Computed values

Sc7CCl12 (R3) by DFT (r2SCAN) -> average net Bader charge per Sc atom 1.69 e, average net Bader charge per C atom -2.52 e, average net Bader charge per Cl atom -0.77 e
InMoS2 (P6_3/mmc) by r²SCAN+rVV10 -> average net Bader charge per In atom 0.24 e, average net Bader charge per Mo atom 1.28 e, average net Bader charge per S atom -0.76 e
Co4IrTa (F-43m) by DFT (r2SCAN) -> average net Bader charge per Ta atom 1.41 e, average net Bader charge per Co atom -0.09 e, average net Bader charge per Ir atom -1.06 e
EuSe4Y2 (Pnma) by r²SCAN+rVV10 -> average net Bader charge per Eu atom 1.49 e, average net Bader charge per Y atom 1.96 e, average net Bader charge per Se atom -1.35 e
Hf4NbSn3 (I4/mcm) by DFT (r2SCAN) -> average net Bader charge per Hf atom 1.01 e, average net Bader charge per Nb atom 0.41 e, average net Bader charge per Sn atom -1.48 e
Co2NiZr5 (I4/mcm) by DFT (r2SCAN) -> average net Bader charge per Zr atom 1.11 e, average net Bader charge per Co atom -1.68 e, average net Bader charge per Ni atom -2.16 e
DyI6Na3 (C2) by r²SCAN+rVV10 -> average net Bader charge per Na atom 0.86 e, average net Bader charge per Dy atom 1.92 e, average net Bader charge per I atom -0.75 e
C12H30Cl3CoN6 (R-3) by r²SCAN+rVV10 -> average net Bader charge per N atom -1.07 e, average net Bader charge per H atom 0.14 e, average net Bader charge per Co atom 1.23 e, average net Bader charge per C atom 0.28 e, average net Bader charge per Cl atom -0.79 e
MgNa2O2 (P2_1/c) by DFT (r2SCAN) -> average net Bader charge per Na atom 0.84 e, average net Bader charge per Mg atom 1.71 e, average net Bader charge per O atom -1.69 e
L10 PdAu (P4/mmm) by DFT (r2SCAN) -> average net Bader charge per Pd atom 0.07 e, average net Bader charge per Au atom -0.07 e
Cl6HgZn2 (C2/c) by r²SCAN+rVV10 -> average net Bader charge per Hg atom 0.94 e, average net Bader charge per Zn atom 1.18 e, average net Bader charge per Cl atom -0.55 e
Mn8MoZr3 (P1) by DFT (r2SCAN) -> average net Bader charge per Zr atom 1.24 e, average net Bader charge per Mo atom -0.33 e, average net Bader charge per Mn atom -0.42 e
BaHgSn (P6_3/mmc) by DFT (r2SCAN) -> average net Bader charge per Ba atom 1.33 e, average net Bader charge per Hg atom -0.67 e, average net Bader charge per Sn atom -0.66 e
BiC2SbTi4 (P-6m2) by DFT (r2SCAN) -> average net Bader charge per Ti atom 1.50 e, average net Bader charge per C atom -2.13 e, average net Bader charge per Bi atom -0.79 e, average net Bader charge per Sb atom -0.93 e
Mo3NaS3 (P6_3/m) by DFT (r2SCAN) -> average net Bader charge per Na atom 0.89 e, average net Bader charge per Mo atom 0.75 e, average net Bader charge per S atom -1.05 e
AlGa6 (P4/nbm) by DFT (r2SCAN) -> average net Bader charge per Ga atom -0.12 e, average net Bader charge per Al atom 0.73 e
As3GdMn3Na3O15 (P6_3/m) by r²SCAN+U -> average net Bader charge per Na atom 0.90 e, average net Bader charge per Gd atom 2.30 e, average net Bader charge per Mn atom 1.86 e, average net Bader charge per As atom 2.81 e, average net Bader charge per O atom -1.27 e
AgIr2Y3 (P4/mmm) by DFT (r2SCAN) -> average net Bader charge per Y atom 1.66 e, average net Bader charge per Ir atom -1.90 e, average net Bader charge per Ag atom -1.19 e
WAs2 (C2/m) by DFT (r2SCAN) -> average net Bader charge per W atom 0.84 e, average net Bader charge per As atom -0.42 e
SrCaAu2P2 (P-3m1) by DFT (r2SCAN) -> average net Bader charge per Sr atom 1.47 e, average net Bader charge per Ca atom 1.48 e, average net Bader charge per Au atom -0.65 e, average net Bader charge per P atom -0.83 e
tellurium tetrabromide (C2/c) by r²SCAN+rVV10 -> average net Bader charge per Te atom 1.42 e, average net Bader charge per Br atom -0.36 e
Rh10BP4 (R-3m) by DFT (r2SCAN) -> average net Bader charge per Rh atom -0.04 e, average net Bader charge per B atom 0.08 e, average net Bader charge per P atom 0.09 e
FeN2Na2 (Ibam) by DFT (r2SCAN) -> average net Bader charge per Na atom 0.84 e, average net Bader charge per Fe atom 1.24 e, average net Bader charge per N atom -1.46 e
C5H9BrI5N5O (P-1) by r²SCAN+rVV10 -> average net Bader charge per C atom 1.03 e, average net Bader charge per H atom 0.48 e, average net Bader charge per O atom -1.24 e, average net Bader charge per N atom -1.34 e, average net Bader charge per I atom -0.16 e, average net Bader charge per Br atom -0.72 e